Mn3Al2Nb in P4/mmm was studied in HISS, where its volume equals 16.6 Å³ per atom.